Relaxed structures from a DFT study of Se on N's site at the threading screw (c-type) dislocation in GaN (P63mc)

They can include metastable forms and reference structures, such as a clean host or a free molecule. Learned potentials proposed many of the starting structures, and made any amorphous part.

The defect in the dipole's cell (Ga336N335Se, charge +1), relaxed in r2SCAN:
672
Lattice="17.5781 -19.2567 2.5678 20.6375 19.2567 -2.5087 0 0 10.3674" pbc="T T T"
N 15.392 13.264 -1.468
N 20.154 10.531 -1.268
N 23.321 10.56 -1.303
N 24.894 13.342 -1.293
N 18.566 13.281 -1.242
N 21.728 13.316 -1.182
Ga 13.756 8.67 -0.96
N 20.119 16.073 -0.987
N 23.289 16.096 -1.006
Ga 15.353 11.417 -0.859
Ga 26.508 8.769 -0.847
Ga 15.352 5.93 -0.686
Ga 16.95 8.678 -0.718
Ga 23.333 8.727 -0.658
Ga 18.547 11.429 -0.659
Ga 24.919 11.494 -0.723
Ga 24.928 5.99 -0.641
Ga 20.145 8.699 -0.614
Ga 21.734 11.462 -0.612
Ga 16.95 14.164 -0.65
Ga 18.552 5.948 -0.527
Ga 21.744 5.968 -0.51
Ga 20.131 14.198 -0.497
Ga 23.318 14.226 -0.521
N 4.24 3.234 -0.255
Ga 16.964 3.203 -0.344
Ga 20.157 3.216 -0.286
Ga 23.339 3.236 -0.336
Ga 18.519 16.938 -0.296
Ga 21.702 16.961 -0.248
Ga 12.198 0.463 0.009
Ga 15.391 0.466 -0.019
Ga 18.577 0.467 -0.007
Ga 21.747 0.476 0.001
Ga 24.888 0.502 -0.025
N 7.488 3.218 0.047
N 9.258 0.389 0.227
Ga 2.629 2.284 0.231
N 32.909 3.369 0.227
Ga 23.384 -2.278 0.348
Ga 5.822 2.281 0.347
Ga 13.83 -2.272 0.481
Ga 26.556 -2.275 0.541
Ga 34.497 2.293 0.471
N 9.05 5.925 0.479
N 31.253 6.025 0.61
Ga 24.976 -5.047 0.735
N 10.619 8.666 0.655
N 8.944 -3.126 0.78
N 10.738 3.197 0.788
N 29.66 8.769 0.8
N 7.428 -5.9 0.933
Ga 12.248 -4.999 0.922
Ga 10.634 -2.229 0.939
Ga 9.047 2.377 0.858
N 29.568 3.362 0.882
Ga 7.39 5.017 0.858
N 12.225 5.918 0.942
N 31.394 -3.211 1.014
Ga 32.942 5.167 1.003
N 28.048 6.033 1.026
N 13.798 8.66 0.995
Ga 28.145 -5.066 1.101
Ga 31.316 2.702 1.066
Ga 8.983 7.752 1.12
N 26.477 8.763 1.107
N 15.397 11.394 1.092
Ga 10.655 -7.732 1.176
N 16.974 8.656 1.236
N 24.896 11.51 1.231
N 5.808 -3.152 1.312
N 15.381 5.896 1.27
N 24.917 5.955 1.313
N 20.153 8.681 1.339
N 23.322 8.717 1.296
N 18.572 11.416 1.293
N 21.732 11.47 1.342
N 17.011 14.128 1.3
Ga 29.743 -7.829 1.383
Ga 9.062 -4.96 1.376
N 34.553 -3.215 1.41
Ga 29.721 -2.293 1.377
N 13.806 3.121 1.417
N 26.531 3.17 1.399
Ga 10.584 5.006 1.367
N 18.565 5.913 1.428
N 21.746 5.934 1.444
N 23.307 14.257 1.433
Ga 7.474 -7.738 1.525
Ga 29.688 5.175 1.498
Ga 12.166 7.758 1.499
N 20.145 14.221 1.457
Ga 31.331 -5.084 1.588
N 28.306 0.385 1.619
N 16.984 3.152 1.613
N 23.356 3.175 1.622
Ga 28.104 7.871 1.617
Ga 13.761 10.496 1.59
N 7.157 -0.364 1.657
N 32.881 -0.418 1.733
N 20.17 3.168 1.669
Ga 26.518 10.598 1.743
N 18.553 16.974 1.661
N 21.712 17.001 1.706
Ga 5.872 -5.015 1.788
N 1.017 -0.41 1.839
N 4.156 -0.387 1.798
Ga 13.757 5.01 1.842
Ga 15.355 7.756 1.804
Ga 16.961 10.493 1.847
Ga 15.376 13.207 1.758
Ga 7.394 -2.243 1.886
N 36.072 -0.421 1.876
N 29.599 -0.317 1.881
N 15.42 0.389 1.936
N 18.599 0.413 1.948
N 24.981 0.408 1.935
Ga 28.176 2.32 1.942
Ga 26.534 5.063 1.878
Ga 24.935 7.817 1.877
Ga 23.339 10.559 1.928
Ga 24.927 13.331 1.937
Ga 32.925 -2.371 2.007
N 12.253 0.282 1.965
N 21.785 0.419 1.957
Ga 12.233 2.212 2.038
Ga 18.555 7.769 1.974
Ga 21.75 7.791 1.999
Ga 20.156 10.517 1.965
Ga 18.573 13.227 1.992
Ga 21.741 13.293 2.048
Ga 16.96 5.026 2.076
Ga 23.35 5.053 2.099
Ga 4.244 -2.275 2.18
N 20.215 -2.329 2.244
N 2.608 2.35 2.187
Ga 20.157 5.039 2.154
Ga 20.137 16.026 2.242
Ga 23.32 16.059 2.223
N 15.402 -16.012 2.345
N 18.605 -16.021 2.258
N 17.024 -2.335 2.271
N 23.411 -2.334 2.308
Ga 8.803 0.344 2.303
Ga 15.389 2.281 2.301
Ga 24.96 2.308 2.295
N 5.796 2.378 2.296
N 13.843 -2.357 2.432
Ga 18.576 2.293 2.384
Ga 21.766 2.301 2.39
N 34.438 2.353 2.424
N 17.006 -13.278 2.532
N 20.208 -13.289 2.514
N 18.621 -5.067 2.477
N 21.812 -5.073 2.508
N 26.63 -2.391 2.516
N 18.612 -10.545 2.615
N 17.023 -7.796 2.639
N 20.215 -7.811 2.607
N 15.428 -5.068 2.59
Ga 31.367 0.443 2.631
Ga 34.505 0.444 2.632
Ga 2.596 0.46 2.583
Ga 5.711 0.474 2.579
N 23.418 -13.307 2.679
N 13.834 -13.216 2.727
N 21.812 -10.559 2.673
N 15.425 -10.516 2.718
N 23.409 -7.824 2.726
N 25 -5.085 2.69
Ga 13.85 -0.455 2.745
Ga 17.012 -0.452 2.689
Ga 26.547 -0.484 2.697
Ga 20.189 -0.45 2.688
Ga 23.37 -0.447 2.71
Ga 37.657 0.448 2.654
Ga 17.023 -16.973 2.813
N 13.824 -7.79 2.821
N 8.963 2.269 2.817
N 7.417 5.049 2.811
N 25.009 -10.586 2.888
N 12.238 -5.074 2.874
N 10.68 -2.415 2.899
N 31.271 2.347 2.939
N 32.856 5.099 2.946
N 12.216 -10.495 2.972
N 26.587 -7.861 2.984
N 28.167 -5.179 3.049
Ga 18.621 -3.198 2.968
Ga 21.8 -3.201 2.99
Ga 4.196 3.207 2.973
Ga 18.61 -14.22 3.075
Ga 21.788 -14.23 3.144
N 10.615 -7.743 3.132
Ga 15.45 -3.198 3.067
Ga 24.978 -3.204 3.137
Ga 10.718 -0.528 3.1
N 9.028 7.744 3.078
Ga 15.435 -14.205 3.179
Ga 20.201 -11.47 3.241
Ga 20.209 -5.956 3.169
Ga 17.036 -5.946 3.207
Ga 17.025 -11.457 3.263
Ga 18.618 -8.708 3.26
Ga 21.793 -8.721 3.307
N 29.785 -7.853 3.337
Ga 23.38 -5.967 3.277
N 9.011 -4.973 3.336
N 29.833 -2.67 3.284
Ga 7.373 3.171 3.261
N 10.628 4.956 3.329
Ga 23.377 -11.489 3.387
Ga 13.857 -11.401 3.448
Ga 15.445 -8.686 3.367
Ga 13.861 -5.948 3.4
Ga 12.306 -3.223 3.369
Ga 32.904 3.23 3.433
N 29.664 5.054 3.445
Ga 24.961 -8.752 3.504
N 7.432 -7.731 3.482
Ga 26.526 -6.025 3.545
N 31.413 -5.155 3.532
N 12.208 7.727 3.457
N 13.797 10.492 3.546
Ga 12.249 -8.659 3.612
Ga 28.115 -3.363 3.584
N 28.078 7.824 3.569
Ga 10.659 -5.903 3.747
N 5.842 -4.968 3.746
Ga 8.978 5.905 3.704
N 26.49 10.583 3.696
N 15.39 13.254 3.712
Ga 10.663 -11.394 3.766
Ga 28.146 -8.755 3.818
N 7.425 -2.162 3.845
N 13.804 4.971 3.799
N 26.491 5.042 3.832
Ga 31.306 6.004 3.836
N 15.387 7.74 3.759
N 24.911 7.802 3.83
N 16.979 10.505 3.8
Ga 9.066 -8.651 3.944
Ga 29.744 -6.025 3.947
N 33.074 -2.486 3.917
Ga 29.59 -0.895 3.86
N 28.057 2.283 3.896
N 18.568 7.76 3.926
Ga 10.573 8.666 3.884
N 20.155 10.529 3.917
N 23.322 10.559 3.881
N 18.565 13.275 3.946
N 24.894 13.338 3.892
Ga 9.079 -3.146 3.985
N 12.245 2.171 3.981
Ga 10.564 3.125 3.982
N 16.981 4.998 4.03
N 21.743 7.781 3.952
Ga 29.706 8.761 4.03
N 21.726 13.316 4.002
N 4.249 -2.228 4.135
Ga 29.72 3.227 4.128
N 20.159 5.016 4.106
N 23.33 5.032 4.051
Ga 7.477 -5.905 4.161
Ga 31.378 -3.354 4.237
N 24.915 2.278 4.247
Ga 12.158 5.909 4.17
Ga 28.11 6.006 4.25
Ga 13.755 8.666 4.224
N 20.112 16.076 4.197
N 23.285 16.096 4.179
N 15.393 2.241 4.254
N 18.575 2.259 4.337
N 21.752 2.269 4.343
Ga 26.519 8.753 4.335
Ga 15.352 11.412 4.323
N 31.327 -0.293 4.385
Ga 5.892 -3.164 4.538
N 2.634 0.501 4.535
N 5.839 0.535 4.511
Ga 15.353 5.929 4.498
Ga 24.935 5.988 4.543
Ga 16.95 8.676 4.466
Ga 23.336 8.725 4.526
Ga 18.547 11.426 4.527
Ga 24.922 11.489 4.46
Ga 16.945 14.151 4.543
N 16.985 -0.49 4.644
N 20.167 -0.486 4.642
N 26.382 -0.515 4.644
N 34.501 0.476 4.575
N 37.668 0.491 4.609
Ga 13.749 3.188 4.64
Ga 26.534 3.254 4.628
Ga 20.147 8.698 4.571
Ga 21.735 11.462 4.572
Ga 34.588 -3.361 4.662
N 13.78 -0.504 4.701
N 23.318 -0.488 4.661
Ga 18.553 5.947 4.657
Ga 21.747 5.967 4.674
Ga 20.128 14.2 4.686
Ga 23.318 14.225 4.663
N 16.994 -16.916 4.772
Ga 33.09 -0.781 4.841
Ga 28.008 0.486 4.802
Ga 16.964 3.203 4.84
Ga 23.346 3.235 4.847
N 18.604 -3.225 4.923
N 21.804 -3.233 4.946
Ga 7.5 -0.399 4.897
N 4.236 3.234 4.93
Ga 20.159 3.216 4.897
Ga 18.504 16.943 4.878
Ga 21.696 16.962 4.937
N 18.597 -14.176 5.029
N 15.397 -3.222 5.022
Ga 4.25 -0.447 5.032
N 15.401 -14.176 5.136
N 21.792 -14.174 5.097
N 20.211 -5.969 5.123
N 25.001 -3.247 5.097
Ga 1.052 -0.466 5.069
Ga 36.091 -0.486 5.11
N 10.46 -0.4 5.081
N 17.004 -11.437 5.216
N 20.203 -11.444 5.194
N 18.609 -8.703 5.213
N 17.009 -5.957 5.161
N 23.409 -5.986 5.233
Ga 12.198 0.462 5.193
Ga 15.391 0.466 5.165
Ga 18.576 0.467 5.176
Ga 21.744 0.476 5.185
Ga 24.885 0.5 5.156
N 7.487 3.219 5.232
N 23.402 -11.467 5.34
N 15.409 -8.685 5.32
N 21.809 -8.718 5.261
N 12.168 -3.19 5.332
N 13.81 -11.415 5.4
N 13.8 -5.942 5.355
N 9.257 0.389 5.41
Ga 2.621 2.285 5.414
N 32.804 3.334 5.388
Ga 18.598 -16.052 5.488
N 25.002 -8.752 5.46
N 26.591 -6.018 5.503
N 28.184 -3.282 5.545
Ga 17.014 -2.279 5.501
Ga 20.199 -2.281 5.473
Ga 23.379 -2.277 5.534
Ga 5.819 2.282 5.53
Ga 15.422 -16.057 5.583
N 12.204 -8.67 5.567
Ga 34.418 2.286 5.636
Ga 20.192 -13.3 5.744
N 10.615 -11.424 5.72
N 10.592 -5.91 5.706
Ga 18.617 -5.03 5.708
Ga 21.798 -5.039 5.739
Ga 13.829 -2.273 5.665
Ga 26.547 -2.274 5.724
N 9.05 5.929 5.663
Ga 17.017 -13.294 5.763
Ga 18.612 -10.54 5.847
N 28.194 -8.764 5.776
Ga 20.207 -7.791 5.838
Ga 15.434 -5.022 5.821
N 31.245 6.042 5.788
N 10.621 8.675 5.84
Ga 23.372 -13.317 5.907
Ga 21.791 -10.554 5.903
N 9.023 -8.669 5.899
Ga 17.028 -7.776 5.871
N 29.784 -6.007 5.907
Ga 24.97 -5.05 5.918
Ga 13.857 -13.262 5.968
Ga 15.438 -10.519 5.951
Ga 23.386 -7.808 5.957
N 8.943 -3.128 5.964
Ga 9.046 2.378 6.043
N 10.738 3.198 5.972
Ga 7.39 5.019 6.042
N 29.658 8.772 5.984
Ga 24.973 -10.583 6.119
Ga 13.843 -7.762 6.053
N 7.428 -5.905 6.117
Ga 12.247 -5.001 6.106
Ga 10.633 -2.23 6.123
N 29.629 3.342 6.097
Ga 32.905 5.127 6.15
N 12.225 5.922 6.126
Ga 12.251 -10.501 6.199
Ga 26.556 -7.836 6.217
N 31.363 -3.239 6.174
Ga 31.138 0.266 6.225
N 28.043 6.031 6.198
N 13.798 8.668 6.179
Ga 28.122 -5.097 6.288
Ga 8.985 7.756 6.305
N 26.476 8.764 6.288
N 15.397 11.412 6.277
Ga 10.654 -7.737 6.36
Ga 31.306 2.485 6.412
N 16.973 8.664 6.42
N 24.894 11.511 6.414
N 5.807 -3.153 6.496
Ga 29.654 -2.421 6.54
N 15.381 5.9 6.454
N 24.917 5.956 6.499
N 20.149 8.69 6.523
N 23.321 8.719 6.48
N 18.561 11.44 6.479
N 21.729 11.474 6.525
N 16.983 14.193 6.494
Ga 29.74 -7.839 6.566
Ga 9.062 -4.962 6.56
N 34.531 -3.239 6.622
N 13.806 3.123 6.601
N 26.535 3.175 6.584
Ga 10.584 5.008 6.551
Ga 29.693 5.17 6.645
N 18.564 5.917 6.612
N 21.745 5.938 6.628
N 20.14 14.227 6.639
N 23.305 14.257 6.616
Ga 7.476 -7.744 6.709
N 28.183 0.369 6.744
Ga 12.167 7.762 6.683
Ga 31.329 -5.097 6.758
N 32.888 -0.524 6.798
N 7.155 -0.364 6.841
N 16.984 3.153 6.797
N 23.354 3.179 6.803
Ga 28.102 7.867 6.793
Ga 13.763 10.505 6.775
N 18.557 16.989 6.832
N 29.425 -0.442 6.942
N 20.17 3.17 6.853
Ga 26.517 10.598 6.924
Ga 15.373 13.225 6.949
N 21.711 17.001 6.891
Ga 5.872 -5.017 6.972
N 1.003 -0.409 7.023
N 4.151 -0.387 6.982
Ga 13.757 5.012 7.026
Ga 15.355 7.76 6.988
Ga 16.958 10.502 7.032
Ga 7.393 -2.244 7.07
N 36.028 -0.408 7.067
N 12.252 0.283 7.149
N 15.42 0.39 7.12
N 18.598 0.413 7.132
N 21.781 0.421 7.141
N 24.97 0.414 7.118
Ga 28.184 2.307 7.104
Ga 26.539 5.065 7.063
Ga 24.934 7.818 7.06
Ga 20.149 10.529 7.148
Ga 23.336 10.56 7.111
Ga 24.925 13.331 7.12
Ga 32.893 -2.366 7.197
Ga 12.233 2.213 7.221
Ga 18.554 7.773 7.158
Ga 21.747 7.795 7.182
Ga 18.554 13.259 7.175
Ga 21.736 13.295 7.231
Ga 16.959 5.028 7.26
Ga 20.157 5.041 7.337
Ga 23.348 5.055 7.281
N 18.592 -16.025 7.444
Ga 4.242 -2.275 7.363
N 20.217 -2.329 7.429
N 2.602 2.35 7.37
Ga 20.131 16.029 7.424
Ga 23.319 16.059 7.406
N 15.368 -16.029 7.543
N 17.025 -2.335 7.455
N 23.417 -2.331 7.493
Ga 8.801 0.344 7.487
Ga 15.389 2.282 7.484
Ga 24.959 2.313 7.474
N 5.794 2.378 7.479
N 13.843 -2.356 7.616
Ga 18.575 2.294 7.567
Ga 21.766 2.303 7.573
N 34.381 2.352 7.61
N 16.996 -13.285 7.718
N 20.204 -13.29 7.698
N 18.622 -5.067 7.661
N 21.816 -5.072 7.693
N 26.649 -2.361 7.706
N 18.609 -10.547 7.799
N 17.022 -7.798 7.823
N 20.216 -7.811 7.791
N 15.428 -5.068 7.773
Ga 34.383 0.411 7.782
Ga 37.631 0.447 7.833
Ga 2.588 0.46 7.765
Ga 5.708 0.474 7.762
N 23.418 -13.305 7.863
N 13.818 -13.229 7.918
N 21.813 -10.558 7.857
N 15.42 -10.521 7.902
N 23.413 -7.819 7.911
N 25.01 -5.075 7.873
Ga 13.85 -0.455 7.929
Ga 17.012 -0.452 7.873
Ga 26.541 -0.455 7.885
Ga 20.188 -0.449 7.872
Ga 23.366 -0.443 7.893
Ga 17.003 -16.978 7.998
N 13.824 -7.79 8.005
N 8.961 2.269 8
N 7.417 5.05 7.995
N 25.012 -10.577 8.073
N 12.238 -5.074 8.057
N 10.68 -2.415 8.082
N 32.846 5.15 8.11
N 12.214 -10.493 8.154
N 26.598 -7.838 8.172
N 28.193 -5.118 8.247
Ga 18.622 -3.199 8.152
Ga 21.804 -3.2 8.174
Ga 4.192 3.206 8.156
Ga 18.604 -14.223 8.258
Ga 21.787 -14.229 8.328
N 10.614 -7.742 8.316
Ga 15.451 -3.198 8.25
Ga 24.995 -3.194 8.318
Ga 10.717 -0.528 8.284
N 9.03 7.747 8.262
Ga 15.42 -14.214 8.364
Ga 17.021 -11.461 8.446
Ga 20.201 -11.471 8.425
Ga 18.618 -8.709 8.444
Ga 20.212 -5.955 8.353
Ga 17.036 -5.947 8.391
Ga 7.372 3.171 8.445
Ga 15.444 -8.689 8.549
Ga 21.796 -8.719 8.491
N 29.79 -7.835 8.522
Ga 23.388 -5.962 8.461
N 9.01 -4.973 8.52
N 29.912 -2.558 8.495
N 31.188 2.555 8.477
N 10.629 4.958 8.512
Ga 23.38 -11.485 8.571
Ga 13.849 -11.41 8.628
Ga 13.862 -5.947 8.583
Ga 12.306 -3.223 8.553
Ga 32.957 3.334 8.644
N 29.622 5.153 8.603
N 12.209 7.73 8.64
Ga 24.969 -8.74 8.688
N 7.431 -7.73 8.665
Ga 26.546 -5.995 8.731
N 31.425 -5.112 8.715
N 28.063 7.857 8.749
N 13.799 10.498 8.729
Ga 12.249 -8.658 8.794
Ga 28.167 -3.296 8.803
Ga 29.561 -0.742 8.836
Ga 10.658 -5.903 8.93
N 5.84 -4.968 8.929
Ga 8.979 5.907 8.888
N 15.387 7.742 8.942
N 26.486 10.595 8.879
Ga 10.662 -11.39 8.951
Ga 28.152 -8.745 9.003
N 7.425 -2.163 9.028
N 13.804 4.972 8.982
N 26.488 5.047 9.022
Ga 31.293 6.031 9.019
N 24.908 7.805 9.014
N 16.979 10.508 8.984
Ga 9.064 -8.649 9.127
Ga 29.758 -6.005 9.132
N 28.031 2.271 9.064
N 18.567 7.761 9.11
N 21.741 7.782 9.135
Ga 10.574 8.67 9.068
Ga 9.079 -3.146 9.168
N 32.999 -2.272 9.173
N 12.245 2.172 9.164
Ga 10.564 3.126 9.165
N 16.98 4.999 9.213
N 23.326 5.032 9.234
Ga 29.701 8.774 9.211
Ga 7.476 -5.904 9.345
N 4.249 -2.229 9.318
Ga 29.562 3.389 9.322
N 20.157 5.016 9.29
N 15.393 2.242 9.438
N 24.901 2.277 9.428
Ga 12.158 5.911 9.353
Ga 28.082 6.056 9.438
Ga 31.389 -3.327 9.456
N 18.574 2.259 9.521
N 21.748 2.269 9.527
Se 31.245 0.968 9.55
Ga 5.892 -3.165 9.722
N 2.642 0.502 9.717
N 5.842 0.534 9.693
Ga 34.549 -3.271 9.834
N 16.986 -0.489 9.827
N 20.169 -0.486 9.826
N 23.324 -0.488 9.845
N 34.559 0.51 9.772
N 37.69 0.499 9.787
Ga 13.749 3.189 9.823
Ga 26.515 3.246 9.807
N 13.781 -0.503 9.884
N 26.407 -0.496 9.854
N 16.981 -16.916 9.954
N 18.606 -3.224 10.106
N 21.807 -3.232 10.129
Ga 7.502 -0.399 10.08
Ga 28.038 0.48 10.054
N 18.593 -14.177 10.212
N 15.398 -3.221 10.206
Ga 33.079 -0.572 10.166
Ga 1.063 -0.465 10.25
Ga 4.255 -0.448 10.215
N 15.391 -14.18 10.32
N 21.791 -14.174 10.28
N 17.011 -5.955 10.344
N 20.213 -5.969 10.306
N 25.011 -3.243 10.277
Ga 36.125 -0.485 10.28
N 10.461 -0.4 10.264
N 17.003 -11.439 10.4
N 20.203 -11.444 10.377
N 18.609 -8.703 10.397
N 21.811 -8.717 10.444
N 23.415 -5.983 10.416
N 23.404 -11.465 10.524
N 15.411 -8.68 10.502
N 13.801 -5.939 10.539
N 12.169 -3.189 10.516
N 13.812 -11.399 10.581
N 25.008 -8.744 10.643
Ga 18.59 -16.054 10.67
N 26.609 -5.995 10.686
N 28.24 -3.218 10.749
Ga 17.015 -2.279 10.684
Ga 20.201 -2.281 10.656
Ga 15.404 -16.07 10.752
N 12.205 -8.663 10.75
Ga 17.014 -13.298 10.945
Ga 20.191 -13.3 10.927
N 10.614 -11.402 10.907
N 10.592 -5.906 10.889
Ga 18.619 -5.029 10.891
Ga 21.8 -5.039 10.922
Ga 18.612 -10.541 11.029
N 28.199 -8.756 10.959
Ga 20.208 -7.791 11.022
Ga 15.435 -5.021 11.005
Ga 23.372 -13.316 11.09
Ga 13.861 -13.239 11.14
Ga 21.792 -10.554 11.087
Ga 15.442 -10.512 11.133
N 9.022 -8.658 11.082
Ga 17.03 -7.774 11.055
Ga 23.388 -7.806 11.14
N 29.799 -5.992 11.087
Ga 13.844 -7.759 11.236
Ga 24.975 -10.579 11.301
Ga 12.252 -10.491 11.384
Ga 26.563 -7.824 11.399
